Calculated properties

Q: What does HSE03 give for a (110)-oriented rocksalt magnesium oxide surface (16.5 Å slab)?
A: The calculated lowest direct band-gap energy E_dir is 3.228 eV.
In experiments on bulk MgO (rock salt, Fm-3m), the band gap is 7.7 eV.